Compound; Case; Functional; Remark; Result
hydrolytic Si–N scission by the acid H3O⁺(aq) in a Si(OH)3-NHSiF3 cluster representing silicon nitride; plus 3 explicit H2O, etchant conc. 1 M, proceeding associatively; ωB97M-V/C-PCM//B3LYP-D4; "this method missed its lab check; the change with temperature is unreliable; probably too high, as the hydronium must stay beside the bond; ωB97M-V's Si-N barriers are far below those from measured etch rates"; "decadic logarithm of the Eyring–Polanyi rate per bond in s⁻¹ at 80 °C with etchant at 1 mol dm⁻³ 0.1; decadic logarithm of the Eyring–Polanyi rate per bond in s⁻¹ at 160 °C with etchant at 1 mol dm⁻³ 0.7"
single N atom inserted into amorphous MoN; in one cell, at the most stable site, with nearby atoms Mo 1.99, Mo 2.12, Mo 2.18, Mo 2.21, Mo 2.26 Å away, without zero-point energy; r2SCAN meta-GGA; "not checked against measurements; a learned potential made the glass"; incorporation energy per atom at the most stable site (N2 gas reference) -0.96 eV
clean Mo(110); "MoCl5 adsorbed on a full inhibitor layer of bis(dimethylamino)dimethylsilane (bound by SiMe2(NMe2)2 → SiC6H17N2* + ½ H2; 2.0 per nm²), less one molecule per cell,, 1.54 nm² supercell, gas pressure 10 Pa"; transition-state theory on optB88-vdW//r2SCAN+rVV10; "not checked against measurements; its electronic state is in doubt; the inhibitors move aside, over an unknown barrier; with estimated vibrations"; log₁₀ of the equilibrium fractional surface coverage of the undissociated molecule at 400 °C, reactions excluded 0.0
tetragonal (P42/nmc) HfO2 with B on 12.5% of the cation sites and compensating vacancies on 3.12% of the O sites; stress-free, one quasi-random Hf28B4O62 cell; r2SCAN+rVV10; the tetragonal cell is distorted, and is tetragonal only on average; V per cation 32.24 Å3